Calculated properties

Compound, Case, Functional, Remark, Base-10 logarithm of the defect diffusivity in cm²/s at 100 °C in the +1 charge state, Base-10 logarithm of the defect diffusivity in cm²/s at 200 °C in the +1 charge state, Base-10 logarithm of the defect diffusivity in cm²/s at 300 °C in the +1 charge state, Base-10 logarithm of the defect diffusivity in cm²/s at 400 °C in the +1 charge state
H_i in a-InGaZnO4, 168-atom sample no. 1, r2SCAN + transition-state theory, "a learned potential made the glass; the activation energy is too high, to judge by measurements", -16.5, -13.3, -11.2, -9.7